Simulation summary

ordered Hg<sub>0.5</sub>Zn<sub>0.5</sub>S<sub>0.75</sub>Se<sub>0.25</sub> [Cm] | vdW-DF-cx | formation energy: -0.54 eV atom⁻¹
YDS (Y<sub>2</sub>Si<sub>2</sub>O<sub>7</sub>) [P4<sub>3</sub>2<sub>1</sub>2] | DFT-LDA (remark: doubtful: it includes the strain energy of another functional's geometry) | formation energy: -3.63 eV atom⁻¹
Cu<sub>2</sub>SnCl<sub>6</sub> [R3], two-dimensional crystal, number of layers: 1 | DFT-LDA (remark: doubtful: it includes the strain energy of another functional's geometry) | formation energy: -0.82 eV atom⁻¹
Ba<sub>2</sub>Mg<sub>2</sub>PbGe [Imma] | hybrid DFT (HSE06) | formation energy: -0.59 eV atom⁻¹